{"formula": "wurtzite AlN", "sg": "P63mc", "case": "Mg on Al's site next to S on N's site, charge +1, spin 1/2, about Cs symmetry, nucleus: Mg with 4 N at 1.97 to 2.41 Å and 1 S at 2.35 Å, part of the defect, 2.12 Å from the atom with the most spin", "xc": "DD-PBE0 on HSE06 geometries", "remark": "the isotropic part lacks core polarization", "²⁵Mg Fermi contact term a_iso [MHz]": 2.29, "anisotropic ²⁵Mg hyperfine coupling constant b (A∥ = a + 2b) [MHz]": -2.05}
{"formula": "corundum (Al2O3)", "case": "Y_Al–Mg_Al center, charge +2, spin 3/2, about C1 symmetry, nucleus: Mg with 5 O at 1.89 to 2.41 Å, part of the defect, 2.52 Å from the atom with the most spin", "xc": "HSE06", "remark": "the isotropic part lacks core polarization", "²⁵Mg Fermi contact term a_iso [MHz]": 1.55, "anisotropic ²⁵Mg hyperfine coupling constant b (A∥ = a + 2b) [MHz]": -0.06}